Calculated properties

## HfNbN₂ in C2/m
PET-OMAD-S (machine-learned potential) results
energy of formation: -1.38 eV/atom

## KTeSeO₆ in Imma
rev-vdW-DF2 results
remark: doubtful: it includes the strain energy of another functional's geometry
energy of formation: -1.08 eV/atom

## PtCuGa in F-43m
MACE-MPA-0 (machine-learned potential) results
energy of formation: -0.16 eV/atom

## FePt₂Ni₂ in Imm2
PET-OMat-S (machine-learned potential) results
energy of formation: -0.10 eV/atom

## CdZnSSe in Pmm2
LAK results
energy of formation: -0.93 eV/atom

## MgScS2I in I-4m2
MS2 results
remark: doubtful: it includes the strain energy of another functional's geometry
energy of formation: -1.51 eV/atom

## MgZn₂O₃ in Cm
DFT (LDA) results
remark: doubtful: it includes the strain energy of another functional's geometry
energy of formation: -2.00 eV/atom

## GeCr₂SiS₆ in R3
rVV10 results
remark: not the ground state
energy of formation: -0.65 eV/atom

## Cd5HgTe6 in P3m1
LAK results
remark: doubtful: it includes the strain energy of another functional's geometry
energy of formation: -0.48 eV/atom

## Zr₃Si₃N₈ in Pm
DFT (PBE) results
remark: doubtful: it includes the strain energy of another functional's geometry
energy of formation: -1.08 eV/atom

## TiNb3O8 in Immm
SCAN results
remark: doubtful: it includes the strain energy of another functional's geometry
energy of formation: -2.98 eV/atom

## filled skutterudite LaOs₄P₁₂ in Im3̄
DFT (PBEsol) results
energy of formation: -0.70 eV/atom

## LaRhSi₃ in I4mm
DFT (PBEsol) results
energy of formation: -0.91 eV/atom

## HfTiGe₂O₈ in Cm
DFT (PBE) results
energy of formation: -2.37 eV/atom

## BaCaMg₄P₄ in P2/m
DFT (PBE) results
remark: doubtful: it includes the strain energy of another functional's geometry
energy of formation: -0.95 eV/atom

## SnMo₂Te₆ in P3̄m1
rev-vdW-DF2 results
energy of formation: -0.01 eV/atom

## Mg3Ag2Se4 in P-43m
PET-OMat-S (machine-learned potential) results
energy of formation: -0.81 eV/atom

## Hf₂ZrTiO₈ in I4̄2m
DFT (r2SCAN) results
energy of formation: -3.72 eV/atom

## ScInGa₂O₆ in R3, ordered, space group R3, 46% unlike pairs
DFT (LDA) results
remark: doubtful: it includes the strain energy of another functional's geometry
energy of formation: -2.49 eV/atom

## TbCo2Si in Pnma
DFT (PBE) results
energy of formation: -0.50 eV/atom

## rutile (titanium dioxide)
SCAN results
remark: doubtful: it includes the strain energy of another functional's geometry
energy of formation: -3.42 eV/atom
experiment: formation enthalpy = -944 kJ/mol (rutile, 298.15 K)

## GaAl₄PAs₄ in R3m
DFT (PBE) results
energy of formation: -0.48 eV/atom

## KRbInLiCl₆ in F4̄3m
PET-OMat-S (machine-learned potential) results
energy of formation: -1.78 eV/atom

## Hf₂ZrO₆ in I4/mmm
SevenNet-0 (machine-learned potential) results
energy of formation: -3.44 eV/atom